[r2SCAN+U+rVV10] CuGa2(SeO3)4 (space group P2_1/c) (remark: the magnetic order is undecided): largest atomic moment = 0.73 μB, magnetisation = 0.00 T, lead of parallel spins over the best other order = 0.0 meV per magnetic atom
[r²SCAN] Gd3GaO (space group Pm-3m): largest atomic moment = 7.01 μB, magnetisation = 0.00 T, size of the spin polarisation at Fermi level = 0.00 %, lead of parallel spins over the best other order = -24 meV per magnetic atom